First-principles data

transition-state theory on rev-vdW-DF2//r2SCAN+rVV10 (no better than guessing on published processes) run on bare Ru(0001) vs. amorphous Si3N4 (4.3 nm⁻² NH2, 4.3 nm⁻² NH), initial uptake of tetrakis(dimethylamido)titanium with no inhibitor, p_precursor = 10 Pa (remark: this method missed its lab check on sticking probabilities; first steps on ideal surfaces, not a film's selectivity; one patch of a glass that a learned potential made; the slab has a lower form; this approach missed its lab check on selectivity; uptake on Ru(0001) may be too high) finished: log10 of the uptake rate on Ru(0001) over that on Si3N4 (150 °C) = 4.9, log10 of the uptake rate on Ru(0001) over that on Si3N4 (250 °C) = 5.5, log10 of the uptake rate on Ru(0001) over that on Si3N4 (350 °C) = 5.9